Calculated properties

compound  space group  method  formation energy from the elements [eV atom⁻¹]
Sr3CaS4  P4/mmm  DFT-r2SCAN  -2.47